Q: What does rev-vdW-DF2 give for a two-dimensional crystal of Nb3TaC2S4 (remark: doubtful: it includes the strain energy of another functional's geometry)?
A: The ΔE_mix vs. isostructural 2D Nb2CS2 and 2D Ta2CS2 is -1.822 meV/atom.